Computed values

At the r2SCAN ΔSCF on r2SCAN+rVV10 geometries level, an O atom (in C11H19O2Ti; bonded to H and Ti, and to Ti of the surface) of the adsorbed product of the step O-Ti(C5Me5)(OMe)2* + H2O → O-Ti(C5Me5)(OH)(OMe)* + MeOH (earlier: Ti(C5Me5)(OMe)3 binds at O-H and loses OMe as MeOH) on hydroxylated anatase TiO₂ (001) facet with 4.7 singly coordinated OH groups per nm² (surface coverage 0.78 nm⁻²) (remark: its lab check passed, but had no case like this; the real surface's full reconstruction is left out; the product may have lower forms) shows a binding energy E_b of the oxygen 1s level with respect to the vacuum level of the surface without adsorbates (calibrated to one measured line) of 537.56 eV, an O 1s binding energy shift relative to the substrate peak of 1.91 eV, an O 1s BE shift from the substrate line (initial-state part only) of 0.66 eV and a final-state relaxation term in BE(O 1s) − BE(substrate O 1s) of 1.25 eV. According to PBEsol ΔSCF on r2SCAN+rVV10 geometries, a surface O atom (bonded to H and Zn, and to Sn of the adsorbate; 0.7 Å above the adsorbate-free surface's top heavy atom) beside the adsorbed product of the step O-Sn(OMe)3* + H2O → O-Sn(OH)(OMe)2* + MeOH (earlier: Sn(OMe)4 monomer binds at O-H and loses OMe as MeOH) on hydroxylated wurtzite ZnO(0001), with 5.6 bridging OH per nm² (coverage 0.92 per nm²) (remark: its lab check passed, but had no case like this; the slab has an unscreened polarization field; the slab's own field lowers the top's lines by roughly 0.2 eV against the substrate's; the product may have lower forms) has a binding energy E_b of the oxygen 1s level with respect to the vacuum level of the surface without adsorbates (calibrated to one measured line) of 535.25 eV and an O 1s binding energy shift relative to the substrate peak of 1.72 eV. At the PBEsol ΔSCF on r2SCAN+rVV10 geometries level, an O atom (bonded to C, and to Hf of the surface) of intact adsorbed Mo(CO)6 on a-HfO₂ with F coverage of 6.7 nm⁻² (surface coverage 0.84 nm⁻²) (remark: its lab check passed, but had no case like this; one small patch, and a learned potential made the glass; the surface is metastable, as it has a lower form) shows a binding energy E_b of the oxygen 1s level with respect to the vacuum level of the surface without adsorbates (calibrated to one measured line) of 539.74 eV and an O 1s binding energy shift relative to the substrate peak of 3.96 eV. According to PBEsol ΔSCF on r2SCAN+rVV10 geometries, an O atom (bonded to C, and to Zr of the surface) of intact adsorbed CoCp(CO)2 on hydroxylated monoclinic ZrO2(-111), with 4.5 bridging OH per nm² (coverage 0.75 per nm²) (remark: its lab check passed, but had no case like this; less sure, as electrons probably drifted into a level that the hole pulls down) has a binding energy E_b of the oxygen 1s level with respect to the vacuum level of the surface without adsorbates (calibrated to one measured line) of 538.65 eV and an O 1s binding energy shift relative to the substrate peak of 3.82 eV. According to r2SCAN ΔSCF on r2SCAN+rVV10 geometries, an O atom (bonded to H and Si, and to Ru of the surface; donating an H bond to O) of intact adsorbed SiMe3(OH) on Ru(0001), with a quarter layer of O in hcp hollows (2×2) (coverage 0.99 per nm²) (remark: its lab check passed, but had no case like this) has an O 1s core-level binding energy relative to E_F (calibrated against one experimental peak) of 532.36 eV. At the PBEsol ΔSCF on r2SCAN+rVV10 geometries level, an O atom (in C5H15N2O3Sn; bonded to O and Sn) of the adsorbed product of the step O-SnMe(NMe2)2* + O3 → O-Sn(NMe2)2(OOOMe)* (earlier: SnMe(NMe2)3 binds at O-H and loses NMe2 as HNMe2) on α-cristobalite SiO2(101) with 4.9 single silanols per nm² (coverage 0.61 per nm²) (remark: its lab check passed, but had no case like this; the product may have lower forms; less sure, as electrons probably drifted into a level that the hole pulls down) shows a binding energy E_b of the oxygen 1s level with respect to the vacuum level of the surface without adsorbates (calibrated to one measured line) of 538.25 eV and an O 1s binding energy shift relative to the substrate peak of 0.31 eV. According to PBEsol ΔSCF on r2SCAN+rVV10 geometries, a surface O atom (bonded to 3 La, and to Hf of the adsorbate; 0.5 Å above the adsorbate-free surface's top heavy atom) beside intact adsorbed HfCp(NMe2)3 on clean hexagonal La₂O₃(0001) (surface coverage 0.83 nm⁻²) (remark: its lab check passed, but had no case like this; a little less sure, as it converged slowly) has a binding energy E_b of the oxygen 1s level with respect to the vacuum level of the surface without adsorbates (calibrated to one measured line) of 534.04 eV. According to HSE06 ΔSCF on r2SCAN+rVV10 geometries, an O atom (in ClHInO; bonded to H and In, and to Ga of the surface; donating an H bond to O) of the adsorbed product of the step O-InCl2* + H2O → O-InCl(OH)* + HCl (earlier: InCl3 monomer binds at O-H and loses Cl as HCl) on amorphous InGaZnO4 with 6.9 OH per nm² (coverage 0.86 per nm²) (remark: its lab check passed, but had no case like this; one small patch, and a learned potential made the glass; the surface is metastable, as it has a lower form; the product may have lower forms) has a binding energy E_b of the oxygen 1s level with respect to the vacuum level of the surface without adsorbates (calibrated to one measured line) of 535.81 eV and an O 1s binding energy shift relative to the substrate peak of 1.28 eV. According to r2SCAN ΔSCF on r2SCAN+rVV10 geometries, an O atom (bonded to C and Hf, and to Al of the surface) of intact adsorbed Hf(OEt)4 on amorphous Al2O3 with 7.2 OH per nm² (coverage 0.45 per nm²) (remark: its lab check passed, but had no case like this; one small patch, and a learned potential made the glass; the surface is metastable, as it has a lower form; a bond of the surface opens) has a binding energy E_b of the oxygen 1s level with respect to the vacuum level of the surface without adsorbates (calibrated to one measured line) of 536.18 eV, an O 1s binding energy shift relative to the substrate peak of 0.15 eV, an O 1s BE shift from the substrate line (initial-state part only) of 0.00 eV and a final-state relaxation term in BE(O 1s) − BE(substrate O 1s) of 0.15 eV. At the r2SCAN ΔSCF on r2SCAN+rVV10 geometries level, a surface O atom (bonded to Ga, and to C of the adsorbate; 0.1 Å below the adsorbate-free surface's top heavy atom) beside reacted hexafluorobutadiene (split into F (on Ga) and C4F5 (on Ga and O)) on bare (010) face of beta-Ga₂O₃ (surface coverage 0.73 nm⁻²) (remark: its lab check passed, but had no case like this; the surface is metastable, as it has a lower form; other products may be lower) shows a binding energy E_b of the oxygen 1s level with respect to the vacuum level of the surface without adsorbates (calibrated to one measured line) of 538.63 eV, an O 1s binding energy shift relative to the substrate peak of 2.29 eV, an O 1s BE shift from the substrate line (initial-state part only) of 1.63 eV and a final-state relaxation term in BE(O 1s) − BE(substrate O 1s) of 0.66 eV. At the HSE06 ΔSCF on r2SCAN+rVV10 geometries level, an O atom (bonded to N and Ga of the surface) of adsorbed atomic O on clean GaN(10-10) (surface coverage 1.01 nm⁻²) (remark: its lab check passed, but had no case like this) shows a binding energy E_b of the oxygen 1s level with respect to the vacuum level of the surface without adsorbates (calibrated to one measured line) of 535.42 eV. According to RPBE ΔSCF on r2SCAN+rVV10 geometries, an O atom (bonded to 3 Co of the surface) of reacted SOCl2 (split into S (on Co), O (on Co) and 2 × Cl (on Co)) on bare Co(0001) (coverage 1.19 per nm²) (remark: other products may be lower) has an O 1s core-level binding energy relative to E_F (calibrated against one experimental peak) of 529.44 eV.